Simulation summary

r2SCAN gives Na2Ti3O7 [P21/m] (remark: without LO-TO splitting) a highest zone-center phonon frequency of 910 cm⁻¹.

r2SCAN predicts that orthorhombic CsAuS [Cmcm] (remark: without LO-TO splitting) has a highest zone-center phonon frequency of 327 cm⁻¹.

r2SCAN predicts that MgCd(SeCN)4 [P-1] (remark: without LO-TO splitting) has a highest zone-center phonon frequency of 2162 cm⁻¹.

r²SCAN+rVV10 predicts that monoclinic CsBa2GeS4Cl [P2_1/c] (remark: without LO-TO splitting) has a highest zone-center phonon frequency of 405 cm⁻¹.